DFT results

When Cs6Rb8Si4Te3F24 in #166 is calculated with DFT-r2SCAN, the bulk modulus is 16 GPa. When KCdVO4 in #63 is calculated with DFT-r2SCAN, the magnetic moment is 0.00 μB per atom. When the Mo3NH3 (0001) surface in #164 (another cut of the same face) is calculated with DFT-r2SCAN (remark: perhaps lowered by a distortion), the surface energy is 0.08 J/m². When Cd10Ga3O16 in #166 is calculated with DFT-r2SCAN, the shear modulus is 42 GPa and the Young's modulus is 114 GPa. We ran DFT-r2SCAN on Zr2W3Re in #51 and found that its formation energy is -0.23 eV per atom. We ran DFT-r2SCAN on Ti4Pt2C3 in #166 and found that its formation energy is -0.91 eV per atom. When Bi3SbS6 in #6 is calculated with r2SCAN+rVV10, the bulk modulus is 35 GPa. When Mn4Co4Rh4SnSb3 in #123 is calculated with DFT-r2SCAN, the magnetic moment is 1.44 μB per atom. We ran DFT-r2SCAN on TlCa2VRe2O12 in #15 and found that its density is 5.91 g/cm³ and its cohesive energy is 5.65 eV/atom. We ran r2SCAN+rVV10 on Hg4Zn3BeSe8 in #81 and found that its formation energy is -0.53 eV per atom. When Lu4Hf2C5 in #12 is calculated with DFT-r2SCAN, the calculated band gap is 0.00 eV. When a Ga_Ge center in PtGeSbS4Cl3 in #2 is calculated with the study of a defect (r2SCAN+rVV10, against HSE06's band edges, with one trapped carrier's self-interaction removed), the defect's formation energy in mid-gap, under the growth that favours it is 0.72 eV.